optB88-vdW//rev-vdW-DF2 run on the reaction HCOOH* + O* → HCOO* + OH* on Ru(10-11) (remark: not checked against measurements) finished: ΔE_rxn (species adsorbed separately) = -0.53 eV
rev-vdW-DF2//r2SCAN+rVV10 run on amorphous Al2O3 surface bearing 7.2 OH groups per nm², reaction OH* + HexSH → C6H13S* + H2O (HexSH = hexanethiol), lateral cell area: 1.11 nm² (remark: not checked against measurements; one patch of a glass that a learned potential made; the product isn't quite the equation's; the slab has a lower form) finished: ΔE, separated reactants → separated products = -0.14 eV
rev-vdW-DF2//r2SCAN+rVV10 run on bare C54-TiSi2(001), reaction Hf(NMe2)4 → C8H23HfN4* + H* (by C-H scission; Hf(NMe2)4 = tetrakis(dimethylamido)hafnium) at a full inhibitor layer of trimethoxy(propyl)silane (bound by Si(nPr)(OMe)3 → SiC5H13O2* + CH3O*; 1.3 per nm²), 1.57 nm² cell (remark: not checked against measurements; the slab has a lower form) finished: reaction energy from the separated reactants to the adsorbed products = 0.14 eV
rev-vdW-DF2 run on reaction AlH(CH3CH(CH3)O)* → AlH* + CH3CH(CH3)O* on Al-terminated γ-TiAl(110) (remark: this method puts whole depositions too far uphill) finished: ΔE_rxn (species adsorbed separately) = 0.20 eV
optB88-vdW//rev-vdW-DF2 run on dissociation of adsorbed SiH3OH into adsorbed SiH2OH and adsorbed H on the Ru/Si-terminated (110) surface of CsCl-type RuSi (remark: not checked against measurements) finished: ΔE_rxn (species adsorbed separately) = -0.01 eV
r2SCAN+rVV10 run on pristine (100) surface of TiN, reaction EtSH → SEt* + H* (by S-H scission, on the surface's metal atoms; EtSH = ethanethiol), lateral cell area: 1.16 nm² (remark: not checked against measurements) finished: reaction energy from the separated reactants to the adsorbed products = -1.27 eV
rev-vdW-DF2 run on reaction WH2Cp2* + O* → WH2(cyclo[CCHCHCHCH])(Cp)* + OH* on W(110) (remark: this method puts whole depositions too far uphill) finished: ΔE_rxn (species adsorbed separately) = 0.48 eV
RPBE//r2SCAN+rVV10 run on bare AlN(10-10), reaction Mg (adatom) + Al (top layer) → Mg (top layer) + Al (adatom) (an adatom's exchange into the top layer), 1.23 nm² slab cell (remark: not checked against measurements) finished: reaction energy = 0.19 eV
r2SCAN+rVV10//rev-vdW-DF2 run on the reaction SiI2N(CH3)2* → SiIN(CH3)2* + I* on Si-terminated TaSi2(10-12) (remark: not checked against measurements; the surface itself rearranges) finished: ΔE_rxn (species adsorbed separately) = -0.75 eV
ωB97M-V//r2SCAN+rVV10 run on a-Si3N4 with 4.3 NH2/nm² and 4.3 NH/nm², reaction GeH4 → GeH3* + H* (with the H going to the surface's N, opening one of the surface's Si-N bonds), lateral cell area: 1.16 nm² (remark: not checked against measurements; its edge-sharing tetrahedra may be unusually reactive; one patch of a glass that a learned potential made; the slab has a lower form) finished: reaction energy from the separated reactants to the adsorbed products = 0.05 eV
rev-vdW-DF2//r2SCAN+rVV10 run on Mo(110), with half a layer of O in threefold hollows (2×1), reaction aniline → NHPh* + H* (by N-H scission, on the surface's metal atoms), 1.12 nm² cell (remark: not checked against measurements) finished: reaction energy from the separated reactants to the adsorbed products = -1.52 eV
rev-vdW-DF2 run on CH3OH* + Cl* → CH3O* + HCl* on Co(0001) (remark: not checked against measurements) finished: ΔE_rxn (species adsorbed separately) = 1.03 eV
r2SCAN+rVV10//rev-vdW-DF2 run on loss of one O atom from adsorbed CO2 to the surface, forming CO* and O*, on Al-terminated RuAl(100) (remark: not checked against measurements) finished: ΔE_rxn (species adsorbed separately) = 0.71 eV
r2SCAN+rVV10//rev-vdW-DF2 run on reaction Ir(Me-amd)(CO)* → Ir(CO)* + Me-amd* on Ir(111), Me-amd: N,N'-dimethylacetamidinate (remark: this method puts whole depositions too far uphill) finished: ΔE_rxn (species adsorbed separately) = 0.24 eV
RPBE//rev-vdW-DF2 run on the reaction SiHF3* → SiHF2* + F* on Ni/Si-terminated NiSi(111) (remark: not checked against measurements) finished: ΔE_rxn (species adsorbed separately) = -0.77 eV
r2SCAN+rVV10 run on H-terminated Si(100)-(2×1), one H per dimer atom, etch step (*Ge)(*Si)(*SiH)SiH + F2(g) → (*Ge)(*SiH)SiHF + *SiF (F2 breaking the Si-Si back bond; Ge in place of one of the site's Si neighbours), lateral cell area of 1.18 nm² (remark: not checked against measurements) finished: energy change from the separated reactants to the product = -6.97 eV
optB88-vdW//rev-vdW-DF2 run on loss of one N atom from adsorbed NCCN to the Rh(111) surface, leaving CCN* and N* (remark: not checked against measurements) finished: ΔE_rxn (species adsorbed separately) = -0.96 eV
RPBE//r2SCAN+rVV10 run on Re(0001) with 3.8 F/nm² on the terrace, etch step *ReF5 + *F → ReF6(g) (the Re is an adatom, and takes F from the terrace), lateral cell area of 1.05 nm² (remark: not checked against measurements; the open-shell product is less sure) finished: energy of reaction with the products at infinite separation = 1.10 eV
r2SCAN+rVV10 run on densified amorphous SiO2, reaction Si-O + H2O → Si-OH + H-O of one molecule with one Si-O bond, at one 1.63 Å bond picked as typical, with the attacked Si bonded to 4 O, and the leaving O to 2 Si at an angle of 131° to the bond (remark: this method missed its lab check on reaction energies; the glass is a bond-switching model; the attacked bond doesn't fully break) finished: reaction energy ΔE referenced to the isolated molecule and the bare glass, negative if favorable = 0.69 eV
r2SCAN+rVV10//rev-vdW-DF2 run on Ti(CH3)I3* dissociation to TiI3* + CH3* on Al3Ti(110)-Al (remark: this method puts whole depositions too far uphill; may include the slab's own magnetism) finished: ΔE_rxn (species adsorbed separately) = 0.17 eV
r2SCAN+rVV10 run on OSG (SiCOH) with a Si-CH2-Si to Si-O-Si ratio of 1:3 (Si32C16O48H32 cell), reaction Si-C + NH3 → Si-NH2 + H-C of one molecule with one Si-C bond, one site picked for a low-lying product, d(Si–C) = 1.84 Å, attacked Si bound to 3 O + 1 C, leaving C to 2 H + 2 Si, ∠Si–C–X = 106°, 111°, 117° (remark: this method missed its lab check on reaction energies; the glass is a bond-switching model) finished: reaction energy ΔE referenced to the isolated molecule and the bare glass, negative if favorable = -0.66 eV
r2SCAN+rVV10//rev-vdW-DF2 run on loss of one H atom from adsorbed CH3C(CH2)NC(CH3)NC(CH2)CH2 to the Cu(111) surface, leaving CH3C(CH)NC(CH3)NC(CH2)CH2* and H* (remark: not checked against measurements) finished: ΔE_rxn (species adsorbed separately) = 0.26 eV
r2SCAN+rVV10//rev-vdW-DF2 run on Langmuir–Hinshelwood reaction Si2H6* + Cl* → SiH3SiH2* + HCl* on the Si termination of IrSi(011) (axis convention b < a < c) (remark: not checked against measurements; an adsorbate has partly split) finished: ΔE_rxn (species adsorbed separately) = -0.83 eV
RPBE//rev-vdW-DF2 run on the reaction SiHOH* → SiOH* + H* on Mo/Si-terminated tetragonal MoSi2(110) (remark: not checked against measurements) finished: ΔE_rxn (species adsorbed separately) = 0.16 eV
rev-vdW-DF2 run on CHNH* → CNH* + H* on Al/Co-terminated CoAl(110) (remark: not checked against measurements) finished: ΔE_rxn (species adsorbed separately) = -0.01 eV
optB88-vdW//rev-vdW-DF2 run on CH3C(CH2)N* → CH2C(CH2)N* + H* on the Al-terminated θ-CuAl2(001) surface (remark: not checked against measurements; the surface itself rearranges) finished: ΔE_rxn (species adsorbed separately) = -0.30 eV
rev-vdW-DF2//r2SCAN+rVV10 run on pristine monoclinic ZrO2(-111), etch step *ZrCl + *O + HCl(g) → *ZrCl-Cl + *O-H (HCl splitting its H-Cl bond; once the site has reacted with 1 HCl), lateral cell area of 1.33 nm² (remark: not checked against measurements) finished: energy change from the separated reactants to the product = -0.63 eV
rev-vdW-DF2 run on the reaction cyclo[CH2CH2CHCHCH]* → CpH* + H* on Co/Si-terminated CoSi(100) (remark: not checked against measurements) finished: ΔE_rxn (species adsorbed separately) = 0.40 eV
RPBE//rev-vdW-DF2 run on surface reaction AlH(CH3)Cl_ads → AlHCl_ads + CH3_ads at the Al/Rh-terminated (110) surface of RhAl (remark: this method puts whole depositions too far uphill; a bond is so stretched that an adsorbate may be little more than its pieces) finished: ΔE_rxn (species adsorbed separately) = 0.31 eV
RPBE//rev-vdW-DF2 run on IrH(PF3)4* → Ir(PF3)4* + H* on Al/Ir-terminated IrAl(110) (remark: this method puts whole depositions too far uphill) finished: ΔE_rxn (species adsorbed separately) = 0.20 eV